Compound & Case & Theory & Remark & Oxygen-17 quadrupolar coupling C_Q [MHz] \\
\hline
glassy InGaZnO$_{4}$ & O atom (bonded to 4 Zn; 3.41 Å from the defect) at an O vacancy (charge 0; the missing O was bonded to 2 Ga and 1 Zn; nearest metals In at 2.1 Å, Zn at 2.1 Å, Ga at 2.2 Å, Ga at 2.9 Å and In at 3.2 Å) & HSE06 on r2SCAN geometries & such values missed their lab check; a learned potential made the glass & 1.83 \\